Calculations on intermetallic BaAu3Ga2 [Cmcm] with r²SCAN yield a C44 of 29.8 GPa, a C55 of 17.3 GPa and a C66 of 29.2 GPa.
With r²SCAN, we obtain for HfNiPtCu [I-4m2] a C11 of 245 GPa, a C12 of 176 GPa, a C13 of 162 GPa, a C33 of 302 GPa, a C44 of 94.4 GPa and a C66 of 115 GPa.
Calculations on NiAs-type CuSn with r²SCAN yield a C11 of 135 GPa, a C12 of 82.8 GPa, a C13 of 51.3 GPa, a C33 of 166 GPa and a C44 of 57.4 GPa.
With r²SCAN, we obtain for intermetallic SrAuIn5 [P4/mmm] a C11 of 84.5 GPa, a C12 of 27.3 GPa, a C13 of 35.2 GPa, a C33 of 74.4 GPa, a C44 of 11.6 GPa and a C66 of 22.4 GPa.
Calculations on CrV2Te6 [C2/m] with r2SCAN+rVV10 yield a C44 of 19.9 GPa, a C55 of 16.6 GPa, a C66 of 16.4 GPa, a C15 of 5.0 GPa, a C25 of 3.5 GPa and a C35 of 8.5 GPa.
With r²SCAN, we obtain for intermetallic HfZrAgAu [P4mm] a C11 of 182 GPa, a C12 of 109 GPa, a C13 of 109 GPa, a C33 of 183 GPa, a C44 of 78.5 GPa and a C66 of 82.5 GPa.
With r²SCAN, we obtain for the holmium osmium boride HoOsB4 [Pbam] a C44 of 174 GPa, a C55 of 188 GPa and a C66 of 233 GPa.
With r²SCAN, we obtain for intermetallic HfTiMoPt [F-43m] a C11 of 347 GPa, a C12 of 121 GPa and a C44 of 76.0 GPa.
With r2SCAN+U, we obtain for the manganese vanadium oxide MnV3O9 [C2/c] a C44 of 17.8 GPa, a C55 of 34.0 GPa, a C66 of 29.1 GPa, a C15 of -2.8 GPa, a C25 of 4.5 GPa and a C35 of 9.0 GPa.
Calculations on In6S7 [P21/m] with r²SCAN yield a C44 of 28.6 GPa, a C55 of 14.1 GPa, a C66 of 26.2 GPa, a C15 of 1.9 GPa, a C25 of 2.6 GPa and a C35 of 3.0 GPa.
Calculations on the yttrium iron nickel phosphide Y2FeNi3P4 [P-4m2] with r²SCAN yield a C11 of 209 GPa, a C12 of 99.3 GPa, a C13 of 103 GPa, a C33 of 242 GPa, a C44 of 85.6 GPa and a C66 of 58.4 GPa.
Calculations on alpha-Cu3(AsO4)2 [P2_1/c] with r²SCAN yield a C11 of 161 GPa, a C12 of 82.8 GPa, a C13 of 77.5 GPa, a C22 of 169 GPa, a C23 of 86.1 GPa and a C33 of 177 GPa.
With r2SCAN+U, we obtain for the calcium nickel oxide CaNi4O6 [Cmcm] a C44 of 74.6 GPa, a C55 of 74.2 GPa and a C66 of 31.0 GPa.
With r2SCAN+U, we obtain for the iron scandium vanadium oxide FeSc2VO6 [P1] a C11 of 309 GPa, a C12 of 159 GPa, a C13 of 121 GPa, a C22 of 269 GPa, a C23 of 113 GPa and a C33 of 240 GPa.
Calculations on Ta2PdS6 [C2/m] with r2SCAN+rVV10 yield a C46 of -3.6 GPa.
Calculations on the hafnium aluminum carbide Hf3Al4C6 [R-3m] with r²SCAN yield a C11 of 421 GPa, a C12 of 125 GPa, a C13 of 84.5 GPa, a C33 of 417 GPa, a C44 of 144 GPa and a C14 of -7.4 GPa.